{"compound": "TlYSe₂", "space_group": "R3̄m", "method": "DFT-r2SCAN", "electronic permittivity by r2SCAN": 7.36}
{"compound": "Mg2TeS", "space_group": "I-42d", "method": "DFT-r2SCAN", "electronic permittivity by r2SCAN": 4.52}
{"compound": "Ba₂YBiO₆", "space_group": "R3̄", "method": "DFT-r2SCAN", "electronic permittivity by r2SCAN": 4.36}
{"compound": "Ac₃AlSe₆", "space_group": "Cmc2₁", "method": "DFT-r2SCAN", "electronic permittivity by r2SCAN": 5.60}